According to DFT-PBEsol, a Hf(Sc) center (12-fold site) in OSc4 (space group Pm-3m) (1 out of 32) has a substitution energy of 0.00 eV.
At the N12 level, Li substituting for Mo in 2H-MoTe2 (space group P63/mmc) (1 in 8) (remark: doubtful: it includes the strain energy of another functional's geometry) shows a substitution energy of 2.74 eV.